First-principles data

HfSe2, two-dimensional (2D) nanosheet by DFT-LDA → ionization potential 5.78 eV
HfO2 in P42/nmc, Y substituting for Hf, under +0.75% of biaxial strain in the (001) plane, 1 in 8 by GGA-PBE (remark: doubtful) → energy of substitution 2.30 eV
rhombohedral COV2 in R-3m, (11-20) surface plane, 8.8 Å thin film by GGA-PBEsol → surface energy per unit area 2.53 J/m²
orthorhombic CoFe in Cmmm, (100) surface plane, 9.9 Å thin film by DFT-LDA → density of states within about 0.2 eV of the Fermi energy 1.185 states/eV per atom, spin polarization near EF -64.95 %, maximum local spin moment 3.028 μ_B
rhombohedral Ba2N in R-3m, neutral vacant Ba site, simulation box of 36 atoms by GGA-PBE → density of states within about 0.4 eV of the Fermi energy 0.465 states/eV per atom
triclinic ordered Al0.25Ga0.75P0.25As0.5Sb0.25 in P1, neutral P self-interstitial, simulation box of 32 atoms by HSE → computed widest DOS gap near the Fermi level EF 0.844 eV, computed gap between the highest occupied and lowest unoccupied levels 0.844 eV, total spin magnetic moment of the cell 1 μ_B, maximum local spin moment 0.253 μ_B
HfSe4Ta, substitutional Bi impurity at the Se site (next to 2 Hf and 1 Ta) in a sheet, x_Bi = 12.5% by GGA-PBEsol → density of states within about 0.4 eV of the Fermi energy 0.406 states/eV per atom
L12 AlPt3 by GGA-PBEsol → density of states within about 0.2 eV of the Fermi energy 0.654 states/eV per atom, Fermi velocity averaged over the Fermi surface 3.866 10⁵ m/s
FeSe, two-dimensional (2D) nanosheet by GGA-PBEsol (remark: doubtful) → density of states within about 0.4 eV of the Fermi energy 0.725 states/eV per atom
rhombohedral AsBrCoZn in R3m, (11-20) surface plane, 5.3 Å thin film by RPBE (remark: doubtful: it includes the strain energy of another functional's geometry) → surface energy per unit area 0.05 J/m²
TiGePTe2 in R3m, sheet, 2 layers by r²SCAN+D3(BJ)-ATM (remark: doubtful) → vacuum work function 5.23 eV
tetragonal NbO4W in P-421m by LAK → density of states within about 0.4 eV of the Fermi energy 0.340 states/eV per atom
P, Sb substituting for P in a sheet, 12.5% Sb by GGA-PBEsol → computed widest DOS gap near the Fermi level EF 1.529 eV, computed gap between the highest occupied and lowest unoccupied levels 1.529 eV
hexagonal S2Se2TaW in P-6m2 by PBE+D3(BJ) → bulk modulus K 59 GPa
Hf2N2O in Cm by MACE-MPA-0+D3(BJ) (machine-learned potential) → ΔHf -2.36 eV atom⁻¹
monoclinic F4GePb in P21 by rVV10 → average bond length from Pb to its 4 closest atoms 2.513 Å
monoclinic AlCuNi in Cm, (010) surface plane, 6.8 Å thin film by GGA-PBE → mean nearest-neighbour distance 2.445 Å, slab thickness between the outermost nuclei 5.668 Å, separation of the closest pair of atoms 2.365 Å
monoclinic Cu2MgO4Ti in C2/m, (010) surface plane, 7.6 Å thin film by MACE-MPA-0 (machine-learned potential) → surface energy per unit area 0.94 J/m²
SnGe4Te5 in Cm by MACE-MPA-0 (machine-learned potential) → ΔHf -0.15 eV atom⁻¹
lacunar spinel GaS8V4 in F-43m, (001) surface plane, 4.8 Å thin film by DFT-LDA → magnetization M 0.21 μB/atom
NiCu in P-6m2, (11-20) surface, 6.2 Å film by DFT-LDA (remark: doubtful: it includes the strain energy of another functional's geometry) → surface energy per unit area 2.55 J/m²
monoclinic B8CoFe6Ni in C2 by DFT-LDA → magnetization M 0.48 μB/atom
In2Te3 in Immm by r²SCAN → density of states within about 0.4 eV of the Fermi energy 0.476 states/eV per atom
BN in Fmm2, sheet, 1 layer by DFT-LDA → cleavage energy Ecl 0.15 J/m²